Relaxed structures from a DFT study of these cases:
- C on O's site with added H near the interface of amorphous Al2O3 on amorphous In3GaZn2O8
- C on O's site near the interface of amorphous Al2O3 on amorphous In3GaZn2O8

They can include metastable forms and reference structures, such as a clean host or a free molecule. Learned potentials proposed many of the starting structures, and made any amorphous part.

A periodic cell (Al52CGa10In30O157Zn20, charge +5, net moment 1 μB), relaxed in r2SCAN:
270
Lattice="11 0 0 0 11 0 0 0 26.1985" pbc="T T T"
In 8.322 3.352 0.314
O 7.57 9.331 0.288
O 0.368 10.04 0.271
In 2.574 3.727 0.544
Zn 6.821 0.065 0.684
Zn 3.493 0.301 0.699
O 5.621 7.059 0.674
O 9.247 5.053 0.926
O 5.959 3.098 1.135
Ga 5.783 5.165 1.059
In 0.067 6.017 1.056
In 9.457 9.08 1.064
In 3.564 7.447 1.188
O 1.393 7.662 1.26
O 3.871 5.181 1.481
Zn 0.079 2.475 1.684
O 3.221 2.036 1.846
O 9.21 2.231 1.832
O 3.267 9.684 1.782
Zn 1.341 9.63 2.045
O 0.974 4.208 2.276
O 9.636 7.306 2.344
O 5.941 10.902 2.45
Zn 8.579 5.535 2.648
O 0.871 0.763 2.727
In 5.364 1.922 2.691
O 8.978 10.322 2.723
O 6.667 5.507 2.762
O 4.362 7.409 3.224
Zn 3.866 4.721 3.338
Ga 2.408 1.599 3.494
Zn 8.842 2.616 3.648
In 4.388 9.635 3.568
Ga 10.418 10.97 3.672
O 0.282 9.273 3.826
O 7.107 1.846 3.994
O 4.622 3.211 4.105
Ga 10.043 7.763 4.063
O 9.456 4.428 4.154
In 6.343 7.062 4.166
In 7.4 10.703 4.2
O 3.705 0.527 4.286
In 0.632 4.659 4.324
O 6.107 9.137 4.744
O 9.96 1.356 4.803
O 1.632 2.694 4.831
O 2.706 5.203 4.843
O 0.247 6.678 4.896
Zn 3.434 6.91 4.946
O 8.396 7.214 4.931
O 3.382 8.758 5.365
Zn 1.472 9.004 5.398
O 8.985 9.999 5.603
In 5.904 2.552 5.652
Zn 0.675 1.429 5.917
O 5.272 6.701 6.036
In 8.76 4.891 6.058
O 6.783 4.325 6.214
Zn 3.439 0.475 6.29
O 6.891 0.749 6.318
O 1.622 10.778 6.256
In 2.579 3.876 6.547
O 4.066 2.338 6.726
O 0.526 4.593 6.717
In 8.989 0.848 6.758
In 8.627 8.39 6.853
In 4.904 8.569 6.901
Zn 0.295 6.553 6.976
O 0.916 8.334 7.121
O 9.069 3.05 7.185
Zn 5.668 5.309 7.423
O 9.22 6.422 7.441
O 10.86 0.962 7.622
O 4.382 10.451 7.681
Ga 0.625 10.101 7.843
O 6.846 8.814 7.902
O 3.847 4.892 8.048
In 6.388 0.002 8.219
O 1.913 2.705 8.427
In 10.887 3.184 8.415
O 9.858 9.364 8.429
O 5.933 2.002 8.847
O 8.307 0.726 8.88
In 3.988 2.778 8.864
In 7.771 2.965 8.883
O 6.746 4.875 9.129
O 4.397 7.99 9.072
Zn 8.472 5.855 9.168
Zn 3.593 6.19 9.427
O 1.557 10.323 9.418
C 0.505 6.351 9.546
O 9.425 4.253 9.655
O 1.103 5.303 9.722
In 3.6 10.028 9.764
In 6.364 8.265 9.988
Ga 9.858 8.582 10.042
Zn 1.476 1.184 10.051
O 3.687 1.137 10.221
O 5.886 10.319 10.236
O 10.676 2.018 10.275
O 8.354 7.496 10.263
O 0.183 7.242 10.378
In 9.215 0.636 10.817
Zn 5.875 1.306 10.756
O 4.428 3.542 10.791
O 7.67 2.31 11.054
O 3.025 6.445 11.205
In 6.171 4.408 11.313
O 5.993 6.504 11.262
O 9.814 9.72 11.503
In 9.52 3.414 11.629
Ga 3.491 2.279 11.927
O 3.633 9.519 11.895
O 1.889 1.344 12.007
Zn 7.846 6.785 12.121
In 1.798 5.261 12.29
In 4.455 7.483 12.321
O 7.961 4.803 12.403
O 5.069 1.364 12.646
O 10.989 4.359 12.611
O 6.188 8.692 12.596
Zn 5.276 10.395 12.763
O 9.869 1.382 12.9
O 2.972 3.712 13.009
Ga 9.94 9.054 13.275
Ga 0.707 1.368 13.366
O 8.649 7.755 13.498
In 2.336 9.399 13.512
O 0.556 8.225 13.605
O 5.769 3.971 13.694
O 3.3 7.505 13.961
Ga 5.941 2.103 14.135
Al 7.612 4.34 14.153
O 7.718 2.533 14.395
Zn 3.948 4.424 14.433
O 1.258 5.551 14.406
O 1.186 10.894 14.381
Al 0.035 4.263 14.453
In 7.056 8.693 14.544
O 6.25 10.664 14.537
O 0.726 2.663 14.637
O 9.353 4.676 14.792
O 9.401 10.027 14.774
Al 0.743 7.133 15.008
In 9.102 1.139 15.144
O 7.183 5.744 15.248
O 3.051 9.458 15.548
O 5.199 1.725 15.816
O 4.005 5.809 15.805
O 10.153 7.297 15.807
Al 3.606 7.712 15.817
O 5.574 7.763 15.847
Al 8.874 6.044 15.883
Al 1.772 10.531 16.125
Al 6.037 0.171 16.229
O 2.929 3.559 16.169
Al 5.716 5.939 16.345
O 1.901 7.068 16.299
Al 9.718 9.013 16.275
Al 1.149 2.602 16.431
Al 2.21 5.247 16.481
O 8.017 8.54 16.529
O 0.451 4.329 16.565
O 7.732 0.462 16.692
O 10.284 2.046 16.668
O 2.027 1.127 16.75
O 0.268 9.732 16.837
Al 4.442 2.943 16.922
O 5.677 4.235 17.113
O 5.434 9.911 17.306
Al 9.693 3.578 17.381
O 8.816 5.155 17.401
Al 6.486 8.342 17.436
O 7.969 2.897 17.812
O 3.877 7.775 17.802
O 6.59 6.466 17.884
Al 7.204 4.481 18.049
O 2.568 10.252 18.117
Al 7.858 1.228 18.294
O 2.383 5.298 18.267
Al 4.066 9.429 18.323
O 4.149 2.042 18.372
Al 2.482 1.117 18.611
O 1.35 2.624 18.587
Al 0.817 9.617 18.581
Al 2.663 6.951 18.818
O 6.419 0.613 19.132
O 10.168 3.522 19.136
O 1.3 8.006 19.108
Al 1.122 4.375 19.174
O 6.785 8.597 19.186
O 10.127 9.108 19.191
O 9.284 0.873 19.297
O 0.788 0.234 19.441
Al 10.836 1.848 19.436
O 0.023 5.74 19.486
Al 7.181 6.856 19.632
O 7.459 4.787 19.802
Al 5.019 1.575 19.891
Al 10.65 7.46 19.885
Al 9.385 5.064 19.968
O 8.897 6.84 19.976
O 4.491 9.389 20.11
Al 9.426 10.342 20.208
O 3.305 0.906 20.319
Al 6.342 10.018 20.28
O 3.401 6.756 20.428
O 1.909 4.245 20.83
O 5.908 6.43 20.827
O 5.858 2.877 20.885
O 7.938 10.208 21.057
O 0.444 1.906 21.155
Al 4.769 7.78 21.233
Al 6.096 4.68 21.268
Al 0.931 0.182 21.363
O 5.514 0.403 21.362
Al 3.76 10.53 21.426
O 2.07 9.826 21.517
Al 2.944 5.502 21.578
O 0.113 7.448 21.612
O 9.743 4.646 21.656
O 10.398 10.388 21.663
O 6.11 8.804 21.933
Al 1.403 3.039 22.026
Al 6.414 1.736 22.2
O 4.355 4.597 22.187
Al 1.683 8.128 22.361
Al 0.093 5.733 22.515
O 8.11 2.131 22.635
O 3.59 8.158 22.578
Al 7.551 9.486 22.623
O 1.86 6.26 22.731
O 7.152 4.764 22.788
O 2.783 2.361 22.948
Al 8.725 3.868 22.879
O 0.634 3.974 23.238
O 3.936 10.847 23.271
O 0.943 0.428 23.373
O 9 8.839 23.439
Al 10.474 9.972 23.366
Al 4.128 3.391 23.474
O 7.028 10.941 23.625
O 5.57 2.352 23.654
Al 2.593 0.81 23.818
O 10.025 5.885 23.906
O 0.775 8.806 23.872
Al 8.366 1.208 24.183
Al 6.572 5.655 24.233
O 5.025 6.355 24.178
Al 4.116 7.801 24.212
Al 5.36 10.691 24.315
Al 9.291 7.343 24.411
O 9.288 3.334 24.521
O 9.792 0.217 24.569
Al 0.001 3.843 24.848
O 7.594 7.014 24.825
O 5.362 9 24.833
O 4.009 3.362 25.263
Al 0.448 0.614 25.355
O 2.833 7.992 25.412
O 2.264 0.627 25.503
O 7.43 1.655 25.645
Al 5.671 2.543 25.554
O 6.602 4.483 25.575
Al 1.073 8.427 25.633
O 5.134 0.68 25.811
O 1.082 4.88 25.821
O 10.318 7.722 25.838
Al 6.545 8.079 25.794
O 0.338 2.334 25.898

A periodic cell (Al52CGa10In30O157Zn20, charge +6), relaxed in r2SCAN:
270
Lattice="11 0 0 0 11 0 0 0 26.1985" pbc="T T T"
In 8.36 3.354 0.269
O 7.572 9.306 0.282
O 0.386 10.058 0.251
In 2.576 3.712 0.467
Zn 6.836 0.048 0.669
Zn 3.491 0.327 0.675
O 5.641 7.025 0.652
O 9.293 5.066 0.875
Ga 5.79 5.139 1.033
In 9.469 9.095 1.035
O 5.966 3.106 1.115
In 0.115 6.03 1.078
In 3.583 7.425 1.174
O 1.417 7.682 1.278
O 3.872 5.173 1.438
Zn 0.099 2.57 1.636
O 3.261 9.698 1.727
O 3.247 2.065 1.818
O 9.237 2.266 1.818
Zn 1.34 9.639 2.02
O 1 4.269 2.283
O 9.645 7.34 2.345
O 5.926 10.92 2.438
Zn 8.604 5.58 2.58
O 8.937 10.401 2.629
O 0.887 0.851 2.65
In 5.364 1.947 2.662
O 6.697 5.49 2.735
O 4.391 7.426 3.213
Zn 3.801 4.715 3.278
Ga 10.388 0.1 3.505
Ga 2.425 1.64 3.458
In 4.346 9.645 3.5
Zn 8.823 2.75 3.594
O 0.235 9.396 3.764
O 7.124 1.918 3.954
O 4.568 3.215 4.074
O 9.47 4.528 4.122
Ga 10.079 7.823 4.052
In 7.366 10.756 4.113
In 6.393 7.004 4.154
O 3.677 0.518 4.265
In 0.634 4.717 4.318
O 9.984 1.444 4.713
O 6.088 9.148 4.669
O 1.661 2.712 4.81
O 2.729 5.227 4.821
O 0.39 6.805 4.828
Zn 3.417 6.945 4.913
O 8.463 7.282 4.974
O 3.292 8.775 5.35
Zn 1.391 9.143 5.375
In 5.9 2.678 5.593
O 8.819 10.13 5.577
Zn 0.683 1.421 5.837
O 6.849 4.464 6.045
O 5.293 6.766 6.027
In 8.871 4.984 6.075
O 6.714 0.828 6.246
Zn 3.478 0.531 6.276
O 1.68 10.835 6.352
In 8.884 1.021 6.545
In 2.591 3.903 6.483
O 0.418 4.659 6.579
In 5.136 8.751 6.566
O 4.112 2.347 6.752
O 0.079 8.691 6.816
Zn 0.29 6.658 6.885
In 8.831 8.514 6.886
O 9.025 3.126 7.178
Zn 5.819 5.344 7.381
O 10.778 1.017 7.536
O 9.287 6.492 7.531
O 4.378 10.354 7.666
O 3.997 4.892 7.912
O 6.904 8.822 7.885
Ga 0.538 10.254 7.862
In 6.315 0.101 8.17
O 1.924 3.015 8.304
In 10.889 3.094 8.378
O 8.244 0.803 8.572
O 1.515 6.951 8.611
In 3.967 2.825 8.875
In 7.798 2.947 8.94
O 9.832 9.633 8.896
Zn 3.606 6.363 8.974
O 5.91 2.025 9.066
O 6.846 4.877 9.147
Zn 8.652 5.778 9.239
O 1.569 10.216 9.406
O 9.533 4.119 9.724
O 4.362 7.963 9.713
C 1.275 6.673 9.827
In 3.647 10.095 9.764
In 6.545 8.302 9.959
O 3.491 1.205 10.179
Ga 10.027 8.444 10.247
O 5.919 10.334 10.178
In 9.329 0.316 10.288
O 10.761 1.815 10.259
Zn 1.487 0.966 10.355
O 2.151 5.944 10.446
O 8.468 7.423 10.352
O 0.259 7.073 10.505
O 4.346 3.669 10.781
Zn 6.115 1.211 10.903
O 7.96 1.919 11
In 6.11 4.47 11.307
O 6.101 6.539 11.326
O 9.931 9.689 11.629
In 9.618 3.114 11.697
Ga 3.491 2.385 11.928
O 3.53 9.67 11.946
In 4.467 7.66 11.97
O 1.962 1.378 12.208
Zn 7.956 6.633 12.18
O 7.953 4.637 12.369
In 1.782 5.442 12.533
O 5.08 1.425 12.607
O 10.996 4.383 12.56
O 6.069 8.803 12.645
Zn 5.101 10.459 12.941
O 2.969 3.837 13.004
O 2.895 7.117 13.086
O 9.998 1.535 13.203
Ga 9.87 9.054 13.375
In 2.182 9.22 13.442
O 8.565 7.751 13.538
Ga 0.807 1.371 13.591
O 5.737 3.952 13.718
O 0.429 8.117 13.76
Ga 5.906 2.082 14.182
Al 7.578 4.283 14.15
Al 10.956 4.183 14.326
O 7.669 2.502 14.44
O 1.222 10.794 14.429
Zn 3.946 4.395 14.49
In 6.979 8.708 14.563
O 6.175 10.696 14.6
O 1.106 5.476 14.682
O 0.834 2.753 14.785
O 9.334 4.625 14.813
O 9.363 10.025 14.851
In 9.089 1.147 15.188
O 7.165 5.711 15.241
Al 0.618 7.101 15.21
O 3.035 9.231 15.398
O 3.984 5.882 15.749
O 5.16 1.722 15.857
Al 8.829 5.965 15.924
O 5.534 7.758 15.896
O 10.039 7.269 15.962
Al 3.612 7.676 16.099
Al 1.826 10.429 16.138
O 2.946 3.584 16.219
Al 6.013 0.18 16.303
Al 5.716 5.924 16.342
O 1.89 7.062 16.386
Al 9.65 9.021 16.362
Al 2.135 5.211 16.535
O 7.935 8.612 16.548
Al 1.137 2.568 16.573
O 7.711 0.455 16.733
O 2.042 1.065 16.738
O 10.277 2.026 16.717
O 0.281 9.651 16.834
Al 4.426 2.938 16.97
O 0.487 4.276 17.002
O 5.655 4.237 17.123
O 5.378 9.897 17.341
O 8.78 5.082 17.43
Al 9.681 3.525 17.485
Al 6.461 8.336 17.477
O 7.94 2.847 17.886
O 6.59 6.457 17.886
O 3.885 7.758 17.916
O 2.567 10.164 18.045
Al 7.178 4.431 18.08
Al 7.852 1.177 18.35
O 2.448 5.287 18.31
O 4.147 1.998 18.394
Al 4.076 9.421 18.435
Al 2.482 1.045 18.619
O 1.353 2.518 18.624
Al 0.797 9.557 18.581
Al 2.654 6.912 18.911
Al 1.062 4.346 19.045
O 6.412 0.546 19.173
O 10.143 3.451 19.234
O 1.295 7.975 19.16
O 6.768 8.571 19.219
O 10.097 9.055 19.169
O 9.292 0.805 19.322
O 0.806 0.155 19.45
Al 10.84 1.783 19.479
O 10.98 5.712 19.459
Al 7.168 6.826 19.651
O 7.441 4.758 19.821
Al 5.012 1.513 19.909
Al 10.629 7.415 19.905
Al 9.371 5.035 20.01
O 8.875 6.812 20.02
O 4.495 9.336 20.179
Al 9.424 10.276 20.232
O 3.322 0.798 20.302
Al 6.348 9.967 20.346
O 3.402 6.738 20.491
O 1.86 4.224 20.783
O 5.898 6.391 20.837
O 5.854 2.826 20.877
O 7.949 10.162 21.101
O 0.449 1.832 21.181
Al 6.076 4.638 21.262
Al 4.779 7.728 21.295
Al 0.936 0.117 21.378
O 5.511 0.351 21.404
O 2.071 9.774 21.538
Al 3.76 10.464 21.484
Al 2.922 5.435 21.565
O 0.113 7.388 21.628
O 9.721 4.65 21.704
O 10.411 10.313 21.674
Al 1.401 3.013 21.992
O 6.135 8.749 21.969
Al 6.411 1.698 22.193
O 4.346 4.546 22.161
Al 1.695 8.082 22.378
Al 0.128 5.692 22.518
O 8.11 2.061 22.623
O 3.601 8.169 22.607
O 1.89 6.23 22.738
Al 7.577 9.425 22.666
Al 8.689 3.789 22.849
O 7.136 4.708 22.771
O 2.789 2.32 22.903
O 0.668 3.957 23.215
O 3.924 10.821 23.313
O 0.942 0.378 23.396
Al 4.133 3.342 23.444
Al 10.5 9.943 23.395
O 9.036 8.79 23.469
O 5.58 2.311 23.643
O 7.041 10.878 23.66
Al 2.584 0.805 23.825
O 0.791 8.762 23.879
O 10.167 5.837 24.008
O 5.051 6.341 24.14
Al 8.348 1.143 24.181
Al 6.588 5.624 24.209
Al 4.13 7.778 24.225
Al 5.364 10.661 24.333
Al 9.345 7.292 24.437
O 9.273 3.363 24.486
O 9.79 0.201 24.578
Al 10.955 4.006 24.801
O 7.63 6.968 24.809
O 5.373 8.971 24.847
O 4.031 3.349 25.227
Al 0.434 0.673 25.35
O 2.848 7.968 25.42
O 2.251 0.729 25.515
Al 5.693 2.537 25.536
O 6.616 4.455 25.548
O 7.444 1.643 25.642
Al 1.093 8.423 25.637
O 5.148 0.67 25.816
O 1.122 4.927 25.812
Al 6.573 8.042 25.778
O 0.304 2.413 25.863
O 10.344 7.721 25.86

A periodic cell (Al52CGa10In30O157Zn20, charge +4), relaxed in r2SCAN:
270
Lattice="11 0 0 0 11 0 0 0 26.1985" pbc="T T T"
O 0.406 10.116 0.243
In 8.347 3.405 0.289
O 7.579 9.371 0.253
In 2.565 3.763 0.48
O 5.646 7.086 0.64
Zn 6.84 0.091 0.708
Zn 3.495 0.369 0.718
O 9.284 5.117 0.881
Ga 5.793 5.201 1.035
In 9.473 9.176 1.023
O 5.976 3.151 1.12
In 0.099 6.098 1.093
In 3.588 7.497 1.174
O 1.419 7.738 1.237
O 3.881 5.226 1.428
Zn 0.095 2.623 1.655
O 3.253 2.123 1.848
O 9.233 2.322 1.823
O 3.269 9.743 1.771
Zn 1.346 9.674 2.035
O 0.997 4.322 2.268
O 9.584 7.41 2.287
O 5.918 10.934 2.461
O 0.87 0.918 2.615
Zn 8.594 5.623 2.599
O 8.917 10.476 2.612
In 5.384 1.967 2.664
O 6.681 5.558 2.743
O 4.383 7.478 3.196
Zn 3.857 4.729 3.259
Ga 10.389 0.145 3.503
Ga 2.389 1.673 3.472
Zn 8.846 2.747 3.627
In 4.33 9.659 3.593
O 0.229 9.47 3.716
O 7.136 1.925 3.954
Ga 10.089 7.875 3.987
O 4.657 3.268 4.073
O 9.45 4.561 4.114
In 6.414 7.116 4.143
In 7.357 10.738 4.161
O 3.65 0.549 4.267
In 0.657 4.871 4.287
O 0.594 6.977 4.466
O 10.003 1.452 4.734
O 6.062 9.151 4.744
O 1.617 2.718 4.826
O 2.774 5.199 4.786
Zn 3.412 6.926 4.865
O 8.518 7.288 4.927
O 3.304 8.71 5.43
Zn 1.343 8.896 5.352
O 8.895 10.056 5.547
In 5.865 2.588 5.61
Zn 0.729 1.408 5.942
O 5.369 6.644 5.975
In 8.997 4.883 6.122
O 6.771 0.764 6.201
Zn 3.401 0.46 6.267
O 1.611 10.687 6.277
O 0.402 4.883 6.448
In 8.948 0.927 6.543
In 2.522 3.939 6.47
O 6.947 4.104 6.562
O 4.054 2.321 6.697
In 4.984 8.527 6.838
In 8.807 8.43 6.865
O 0.113 8.46 6.885
O 9.272 3.029 7.116
Zn 5.674 5.31 7.415
Zn 0.227 6.559 7.477
O 10.783 0.845 7.592
O 9.104 6.4 7.57
O 4.36 10.399 7.624
Ga 0.539 10.108 7.836
O 6.932 8.829 7.855
O 3.844 4.87 7.989
In 6.325 0.014 8.115
O 1.812 2.784 8.075
O 8.2 0.877 8.535
In 7.609 3.038 8.546
In 10.848 2.889 8.594
In 3.851 2.691 8.815
O 9.772 9.523 8.855
O 5.851 1.966 8.988
O 4.475 7.926 8.989
O 6.678 4.887 9.211
Zn 8.519 5.68 9.31
Zn 3.615 6.152 9.382
O 1.559 10.025 9.385
C 0.606 6.202 9.451
O 9.268 3.901 9.694
In 3.65 9.956 9.706
O 1.161 5.119 9.778
In 6.452 8.205 9.92
O 3.378 1.098 10.149
O 5.866 10.258 10.137
In 9.221 0.192 10.223
Ga 10.013 8.35 10.237
O 10.735 1.636 10.341
O 8.417 7.363 10.336
Zn 1.414 0.683 10.459
O 0.256 6.977 10.456
O 4.29 3.504 10.719
Zn 6.074 1.188 10.811
O 7.905 1.519 11.216
O 3.131 6.386 11.176
In 5.954 4.484 11.296
O 6.023 6.556 11.32
O 9.912 9.63 11.569
In 9.373 2.921 11.7
Ga 3.444 2.233 11.892
O 3.596 9.54 11.883
In 1.684 5.194 12.016
Zn 7.884 6.639 12.166
O 1.984 1.117 12.288
O 10.927 4.075 12.324
O 7.845 4.599 12.313
In 4.432 7.533 12.317
O 5.056 1.359 12.572
O 6.169 8.737 12.632
Zn 5.247 10.4 12.789
O 2.879 3.708 12.915
O 9.975 1.486 13.282
Ga 9.921 9.045 13.323
O 8.642 7.692 13.512
Ga 0.783 1.411 13.617
In 2.338 9.483 13.579
O 5.656 3.947 13.681
O 0.572 8.312 13.652
O 3.305 7.571 13.974
Ga 5.872 2.075 14.125
Al 10.95 4.214 14.079
Al 7.541 4.282 14.104
O 1.034 5.589 14.083
O 7.63 2.514 14.419
Zn 3.802 4.419 14.391
In 7.074 8.716 14.547
O 6.221 10.686 14.558
O 1.176 10.903 14.572
O 0.857 2.866 14.726
O 9.35 4.643 14.671
O 9.347 9.986 14.814
Al 0.732 7.08 14.923
In 9.074 1.145 15.187
O 7.18 5.703 15.198
O 3.046 9.447 15.635
O 5.154 1.707 15.823
O 4.021 5.797 15.793
Al 8.896 5.989 15.789
O 10.157 7.261 15.78
Al 3.599 7.694 15.81
O 5.587 7.754 15.86
Al 6.026 0.176 16.248
O 2.955 3.576 16.225
O 1.889 6.951 16.215
Al 5.734 5.923 16.315
Al 9.732 8.968 16.285
Al 1.782 10.527 16.252
Al 1.154 2.661 16.498
Al 2.292 5.236 16.641
O 8.023 8.535 16.553
O 7.716 0.476 16.724
O 10.306 2.103 16.668
O 2.01 1.161 16.828
Al 4.466 2.939 16.941
O 0.25 9.707 16.916
O 0.579 4.348 17.002
O 5.701 4.224 17.106
O 8.817 5.127 17.326
O 5.439 9.909 17.325
Al 6.493 8.331 17.438
Al 9.714 3.58 17.455
O 3.847 7.785 17.809
O 7.978 2.892 17.861
O 6.601 6.449 17.88
Al 7.222 4.486 18.036
O 2.554 10.264 18.161
Al 7.862 1.226 18.329
Al 4.064 9.437 18.327
O 4.168 2.045 18.4
O 2.513 5.329 18.39
Al 2.488 1.137 18.667
O 1.366 2.593 18.737
Al 0.798 9.615 18.65
Al 2.699 6.987 18.902
Al 1.089 4.4 19.064
O 6.425 0.598 19.162
O 10.136 3.513 19.218
O 1.308 8.006 19.155
O 6.786 8.584 19.193
O 9.291 0.876 19.33
O 10.128 9.098 19.27
O 0.768 0.219 19.522
Al 10.841 1.859 19.517
O 10.998 5.754 19.476
Al 7.185 6.848 19.632
O 7.47 4.79 19.799
Al 5.027 1.56 19.912
Al 10.644 7.454 19.921
Al 9.391 5.069 20.019
O 8.89 6.84 20.026
O 4.501 9.389 20.121
Al 6.353 10.006 20.29
Al 9.444 10.358 20.255
O 3.323 0.896 20.351
O 3.423 6.803 20.497
O 1.86 4.304 20.829
O 5.915 6.426 20.826
O 5.876 2.864 20.893
O 7.945 10.214 21.077
O 0.42 1.909 21.24
Al 6.097 4.676 21.252
Al 4.799 7.787 21.264
Al 0.925 0.192 21.419
O 5.522 0.385 21.391
O 2.063 9.839 21.546
Al 3.765 10.51 21.462
Al 2.945 5.505 21.579
O 0.131 7.43 21.643
O 9.743 4.685 21.714
O 10.39 10.408 21.728
O 6.146 8.791 21.946
Al 1.409 3.08 22.018
Al 6.423 1.72 22.204
O 4.363 4.593 22.164
Al 1.706 8.147 22.381
Al 0.154 5.743 22.534
O 8.12 2.114 22.635
O 3.621 8.246 22.587
Al 7.575 9.487 22.642
O 7.149 4.759 22.772
O 1.92 6.301 22.761
O 2.793 2.379 22.926
Al 8.702 3.84 22.86
O 0.687 4.026 23.246
O 3.938 10.878 23.31
O 0.958 0.435 23.434
Al 10.493 9.997 23.427
Al 4.145 3.394 23.452
O 9.024 8.849 23.471
O 7.042 10.947 23.64
O 5.584 2.351 23.651
Al 2.606 0.861 23.842
O 0.795 8.818 23.88
O 10.161 5.894 24.004
O 5.053 6.399 24.125
Al 8.358 1.203 24.194
Al 6.588 5.676 24.205
Al 4.143 7.843 24.207
Al 5.372 10.723 24.338
Al 9.343 7.349 24.433
O 9.279 3.412 24.502
O 9.796 0.258 24.604
Al 10.959 4.059 24.825
O 7.632 7.017 24.805
O 5.392 9.027 24.827
O 4.033 3.4 25.236
Al 0.46 0.728 25.364
O 2.869 8.047 25.407
O 2.281 0.787 25.535
Al 5.69 2.579 25.549
O 6.611 4.512 25.549
O 7.443 1.692 25.648
Al 1.103 8.476 25.638
O 5.152 0.715 25.831
O 1.117 4.998 25.823
O 10.342 7.792 25.845
Al 6.582 8.1 25.769
O 0.33 2.471 25.87
